Calculated properties

Formula; Space group; Case; Functional; Remark; Shortest distance from Zr to its first shell of neighbours [Å]; Longest distance from Zr to its first shell of neighbours [Å]
ZrMoRu2N2; #99; at 8 GPa; DFT (LDA); doubtful; 2.132; 2.132
KLaZrTiO6; P2/m; -; DFT (PBE); -; 2.033; 2.122
Zr2Se3S; Cm; -; PBE+D3(BJ); -; 2.550; 2.697
Hf2ZrTiO8; #6; -; DFT (PBEsol); -; 2.031; 2.291
ZrTa3Si4; #6; -; DFT (PBEsol); -; 2.618; 2.794
HfZr5N6; #10; -; DFT (PBEsol); -; 2.264; 2.301
ZrSi2O6; C2; -; DFT (PBEsol); -; 1.935; 1.951
ordered Hf0.875Zr0.125C; #12; -; DFT (PBE); -; 2.332; 2.341